According to SevenNet-l3i5 (machine-learned potential), orthorhombic ordered LiGa$_{0.5}$Al$_{0.5}$O$_2$ [C222$_1$] has a volume of 11.2 Å³ per atom.
At the PBE0@PBE level, a (11$\bar{2}$0)-oriented surface of trigonal ordered InP$_{0.5}$As$_{0.5}$ [P3m1] (t$_{film}$ = 8.4 Å) shows an ionization potential of 5.93 eV.